DFT results

HgI (mercurous iodide) (space group Cmme) / HSE06+D3(BJ) / lowest zone-center optical phonon frequency (negative if imaginary): -101.7 cm^-1
Au4Ba2Cd2HgZn (space group C222) / PET-MAD-S 1.6 (machine-learned potential) / lowest zone-center optical phonon frequency (negative if imaginary): 36.95 cm^-1
CaO2 (calcium peroxide) (space group Pna21), under biaxial strain of -3% in the (001) plane / r2SCAN+D3(BJ)-ATM / lowest zone-center optical phonon frequency (negative if imaginary): 135.4 cm^-1 / average ε∞: 3.268 / long-wavelength index of refraction (isotropic average): 1.808; vs experimental value: unstrained CaO2 (tetragonal, I4/mmm): refractive index 1.895 (at 589 nm)
Hf3W2 (space group R-3m), keeping the Ta3W2 lattice / r²SCAN / lowest zone-center optical phonon frequency (negative if imaginary): 108.6 cm^-1